First-principles data

When a surface W atom (bonded to 10 W, and to N of the adsorbate; 0.2 Å above the adsorbate-free surface's top heavy atom) beside intact adsorbed HfCp(NMe2)3 on bare W(110) surface (θ = 0.88 nm⁻²) is calculated with RPBE ΔSCF on r²SCAN+rVV10 geometries (remark: its lab check passed, but had no case like this; partly dissociated, with a bond stretched by over 18%), the W 4f7/2 binding energy (referenced to the Fermi level, calibrated to one measured line) is 31.29 eV and the tungsten 4f7/2 core-electron binding energy shift (ΔCEBE) from the same level in the substrate is -0.10 eV.